{"compound": "ferroelectric orthorhombic (Pca2_1) Hf₀.₅Zr₀.₅O₂(001) sandwiched between short-circuited Si-terminated CoSi₂(001) electrodes", "system": "8 cation planes thick, ordered alloy, fluorite-type CoSi2 strained to fit the film, abrupt single-domain model, polarization counted from cubic fluorite, with 1/2 N added for each outermost cation at its top interface, polarized toward the top interface, at the interface that the polarization points away from", "method": "r2SCAN+rVV10", "remark": "not checked against measurements; the electrode is strained by up to 5.1%", "number of contacts per unit area between film O and electrode Si atoms [per nm²]": 7.6, "smallest interatomic separation between film-side O and electrode-side Si [Å]": 1.68, "average length of interfacial contacts between O atoms of the film and Si atoms of the electrode [Å]": 1.68, "number of contacts per unit area between film Zr and electrode Si atoms [per nm²]": 11.4, "smallest interatomic separation between film-side Zr and electrode-side Si [Å]": 3.13, "average length of interfacial contacts between Zr atoms of the film and Si atoms of the electrode [Å]": 3.30}
{"compound": "Cr solute at the Σ3 (112)[11̄0] STGB in fcc Rh", "system": "Rh substitutional site, 1.4 Å off the boundary plane, 1 solute/0.71 nm²", "method": "DFT (r2SCAN)", "remark": "this method missed its lab check", "E_seg vs. substitutional solute in bulk Rh (E_seg < 0: segregation favored) [eV]": 0.03}
{"compound": "Mo₂C", "space_group": "No. 60", "system": "one N atom captured by the C monovacancy, N coordinated by 6 Mo", "method": "DFT (r2SCAN)", "remark": "not checked against measurements; the lowest interstitial has a host atom off its site, which may take a high barrier to reach; in the undisturbed crystal it would dissolve less, bind to vacancies more strongly and perhaps move faster", "interstitial N–vacancy binding energy without zero-point correction (positive = attractive) [eV]": 2.05, "interstitial N–vacancy binding energy including zero-point energy (positive = attractive) [eV]": 2.05}
{"compound": "a C vacancy near the interface of SiO2 on 4H-SiC(1-100)", "system": "2.0 Å into the 4H-SiC from interface 1, at a site bonded to 4 Si", "method": "HISS", "remark": "one site in one model; the same calculation in HSE06 missed its lab check", "U_eff (q = -1) [eV]": -0.02}
{"compound": "Si", "space_group": "No. 227", "system": "Mn_i at the interstitial-type Frank partial, Burgers vector 1/3⟨111⟩, line along ⟨110⟩, fault plane (111), core structure: 5/7 ring, with every atom fourfold, one defect per 15.4 Å of line", "method": "DFT (r2SCAN)", "remark": "not checked against measurements", "core-site defect level (+1/0) above bulk E_v [eV]": 0.27, "Fermi level above the bulk VBM at which the defect in the bulk changes between charge states +2 and +1 [eV]": 0.04, "Fermi level above the bulk VBM at which the defect in the bulk changes between charge states +1 and 0 [eV]": 0.47}
{"compound": "free-standing α-Al₂O₃(101̄0) thin film (corundum, R3̄c, 12 cation layers)", "system": "planes indexed in a 4.8 Å × 4.8 Å × 13.0 Å cell, 3 O → 2 N exchanges at a coverage of 2 per 62 Å² cell on each face", "method": "r2SCAN+rVV10", "remark": "not checked against measurements", "mean N–cation bond distance, N with 4 cation neighbors, film interior [Å]": 1.92, "average Bader charge of μ4-N in the interior of the film [e]": -2.37}
{"compound": "amorphous InGaZnO4 with 6.9 OH per nm²", "system": "surface O atom (bonded to H and Ga, and to Hf of the adsorbate; donating an H bond to O; 1.4 Å below the adsorbate-free surface's top heavy atom) beside the adsorbed product of the step O-Hf(NMe2)3* + H2O → O-Hf(NMe2)2(OH)* + HNMe2 (earlier: Hf(NMe2)4 binds at O-H and loses NMe2 as HNMe2), coverage 0.86 per nm²", "method": "HSE06 ΔSCF on r2SCAN+rVV10 geometries", "remark": "its lab check passed, but had no case like this; one small patch, and a learned potential made the glass; the surface is metastable, as it has a lower form; the product may have lower forms", "O 1s binding energy (referenced to the vacuum level of the adsorbate-free surface, calibrated to one measured line) [eV]": 536.06, "O 1s chemical shift referenced to the substrate's own O 1s line [eV]": 1.53}
{"compound": "bare ruthenium (0001) substrate", "system": "band of the symmetric In-C stretch of CH3 bonded to In (one mode per cell) at the reacting site after the step InMe3 → InMe2* + Me*, lateral cell size 1.0 nm²", "method": "r2SCAN+rVV10", "remark": "the product may have lower forms", "average length of the bonds undergoing the stretching vibration [Å]": 2.190, "Cartesian IFC between the bonded atoms in the bond direction [eV/Å²]": 7.4}
{"compound": "Sc₂O₃ (amorphous)", "system": "one Kr atom", "method": "rev-vdW-DF2 on r2SCAN+rVV10 geometries", "remark": "not checked against measurements; a learned potential made the glass; in some cells a lower path may be missing, or counted from a lower form of the glass, or one of the path's saddles is unconfirmed, so the barrier may be too low", "median activation energy of permeability for 5 model cells (peak of the lowest-barrier path across the glass, gas-phase reference) [eV]": 5.80, "overall diffusion barrier along the optimal minimum-energy path (MEP) through the glass, referenced to the lowest-energy site (5-cell median) [eV]": 2.99}
{"compound": "a-InGaZnO (In:Ga:Zn = 2:1:3)", "system": "Zn atom (neighbours O at 1.87, 1.94, 1.97 and 2.03 Å; nearest metal Zn at 2.77 Å; 3.44 Å from the defect) at an O vacancy (charge +2; the missing O was bonded to 1 In and 3 Zn; nearest metals Zn at 1.9 Å, Zn at 2.1 Å, In at 2.5 Å, Zn at 2.6 Å and Zn at 3.1 Å)", "method": "HSE06 on r2SCAN geometries", "remark": "such values missed their lab check; a learned potential made the glass", "electric quadrupole interaction constant C_Q(⁶⁷Zn) [MHz]": -17.7, "η (EFG)": 0.31}
{"compound": "shorted capacitor of wurtzite Al0.67Sc0.33N (0001) on Pt(111) and under Nb-ended NbN(111)", "system": "8 cation planes thick, ordered alloy with zigzag chains of the rarer cation, fcc Pt and rock-salt NbN strained to fit the film, abrupt single-domain model", "method": "PBEsol on r2SCAN+rVV10 geometries", "remark": "not checked against measurements; the top electrode is strained by up to 5.0%; a band edge is near the Fermi level in r2SCAN+rVV10, so carriers may spill into the film", "interface-averaged electron Schottky barrier in the up-polarized state minus that in the down-polarized state [eV]": -0.78}
{"compound": "hexagonal La₂O₃", "space_group": "No. 164", "system": "substitutional zinc on the lanthanum site (Zn_La), charge 0, spin 1/2, about Cs symmetry, nucleus: Zn with 4 O at 2.00 to 2.11 Å, part of the defect, 3.33 Å from the atom with the most spin", "method": "PBEsol on HSE06 geometries", "remark": "a lower, rearranged state exists; the isotropic part lacks core polarization", "isotropic hyperfine coupling constant of ⁶⁷Zn [MHz]": -1.97, "⁶⁷Zn anisotropic hyperfine constant b (A∥ = a + 2b) [MHz]": 0.13}